Simulation summary

- vanadium-doped P6₃mc ZnO with 1.39% substitution on the zinc sublattice (5.9×10²⁰ dopant atoms/cm³), periodic neutral impurities, r2SCAN lattice of the undoped host, spin-orbit coupling neglected: TASK on r2SCAN geometries (remark: not checked against measurements) theoretical mean energy of the majority-spin V d level in the gap above the valence band edge 1.47 eV, theoretical bottom of the V d level in the majority-spin channel within the bandgap, relative to the valence band maximum 1.47 eV, theoretical E_top(V d, majority spin, in gap) − E_VBM 1.48 eV, occupancy of the majority-spin in-gap V d level 100 %, share on V of the majority-spin V d level in the gap 81 %